CoNiBe3 [I4mm], element: Ni by r²SCAN, harmonic => r2SCAN rms vibrational amplitude of Ni per Cartesian direction at 298 K 0.06 angstrom
ScNiSi2 [Cmcm], element: Ni by r²SCAN, harmonic => r2SCAN rms vibrational amplitude of Ni per Cartesian direction at 298 K 0.072 angstrom
LuNiGa4 [Cmcm], element: Ni by r²SCAN, harmonic => r2SCAN rms vibrational amplitude of Ni per Cartesian direction at 298 K 0.081 angstrom
ScNiSi3 [Cmmm], element: Ni by r²SCAN, harmonic => r2SCAN rms vibrational amplitude of Ni per Cartesian direction at 298 K 0.065 angstrom